According to HSE06-D3//r2SCAN+rVV10, P(OEt)3 adsorbed on hydroxylated α-Al2O3(0001), with 15.3 bridging OH per nm² (coverage 0.73 per nm², intact) (remark: not checked against measurements) has an electronic adsorption energy ΔE_ads, exothermic negative of -1.12 eV.
According to rev-vdW-DF2, SiClI3 on Si-terminated Mo3Si(110) (remark: this method missed its lab check; some starts fell apart, so it may be short-lived) has an adsorbate binding energy (negative = attractive) of -2.44 eV and a formation energy w.r.t. HCl(g) + SiH4(g) + HI(g) + H2(g) of -5.19 eV.
At the rev-vdW-DF2//r2SCAN+rVV10 level, CH4 adsorbed on bare MgO(100) (coverage 0.71 per nm², intact) shows an electronic adsorption energy ΔE_ads, exothermic negative of -0.12 eV.
At the rev-vdW-DF2//r2SCAN+rVV10 level, SiMe3(NHSiMe3) adsorbed on bare Si(100), with buckled dimers (p(2×2)) (molecularly adsorbed at 0.85 per nm²) (remark: the same calculation in r2SCAN+rVV10 missed its lab check; at best metastable, as a reacted form is lower in r2SCAN+rVV10) shows an electronic adsorption energy ΔE_ads, exothermic negative of -1.04 eV.
According to r2SCAN+rVV10//rev-vdW-DF2, Al(CH3CH(CH2)CH3)3 adsorbed on the Al-terminated RuAl(100) surface (remark: the same calculation in rev-vdW-DF2 missed its lab check) has an adsorbate binding energy (negative = attractive) of -1.67 eV and an E_f [reference phases: Al(s), CH4(g), H2(g)] of 7.10 eV.
At the r2SCAN+rVV10 level, N2H4 adsorbed on dried amorphous SiO2, with strained, exposed Si and 1.4 free OH per nm² (coverage 0.69 per nm², intact) (remark: this method missed its lab check; one small patch, and a learned potential made the glass; the surface is metastable, as it has a lower form) shows an electronic adsorption energy ΔE_ads, exothermic negative of -1.81 eV.
According to rev-vdW-DF2, atomic F adsorbed on Si-terminated tetragonal WSi2(112) (remark: this method missed its lab check) has an adsorbate binding energy (negative = attractive) of -5.66 eV and a formation energy relative to HF(g) and H2(g) of -1.77 eV.
At the r2SCAN+rVV10//rev-vdW-DF2 level, PF3 adsorbed on the Co/Si termination of CoSi2(110) (remark: the same calculation in rev-vdW-DF2 missed its lab check) shows an adsorbate binding energy (negative = attractive) of -1.79 eV and a ΔE_f (vs. HF(g), PH3(g), H2(g)) of -3.19 eV.
At the r2SCAN+rVV10 level, iPrOH adsorbed on bare TiN(111), ending in Ti (molecularly adsorbed at 1.08 per nm²) (remark: this method missed its lab check; the slab's magnetism is unchecked; the slab's magnetism is probably much exaggerated; at best metastable, as a reacted form is lower in r2SCAN+rVV10) shows an electronic adsorption energy ΔE_ads, exothermic negative of -1.27 eV.
According to rev-vdW-DF2//r2SCAN+rVV10, the HfCl4/NiO(100) adsorption system with a bare substrate (molecularly adsorbed at 0.73 per nm²) (remark: not checked against measurements; no Hubbard U) has an electronic adsorption energy ΔE_ads, exothermic negative of -2.65 eV.
At the r2SCAN+rVV10 level, HCl adsorbed on bare zinc-blende ZnS(110) (coverage 0.82 per nm², intact) (remark: this method missed its lab check) shows an electronic adsorption energy ΔE_ads, exothermic negative of -0.59 eV.
According to vdW-DF2, OH adsorbed on bare NiAl(110) (coverage 1.08 per nm², intact) (remark: the same calculation in r2SCAN+rVV10 missed its lab check) has an electronic adsorption energy ΔE_ads, exothermic negative of -3.53 eV.